Computed values

Q: What does DFT (r2SCAN) give for the (101̄0) surface plane of C14 YMg₂ (P6₃/mmc) (terminated by half a layer of Mg over 2 Mg and Y₂Mg)?
A: The directionally averaged tensile surface stress is 0.5 N/m.

Task: estimate the DFT (r2SCAN) result for the (101̄1) surface plane of NiPt (R3̄m) (terminated by half a layer of Ni over Pt).
Answer: directionally averaged tensile surface stress 1.9 N/m